Simulation summary

gaseous OsF2, name: osmium difluoride by binary-encounter-Bethe (BEB) theory on Hartree-Fock orbitals with an ωB97M-V threshold (remark: not checked against measurements; Hartree-Fock's electronic state may differ from DFT's) => total electron ionization (EI) cross-section maximum 6.71 Å², peak position of the electron-impact ionization cross section 100 eV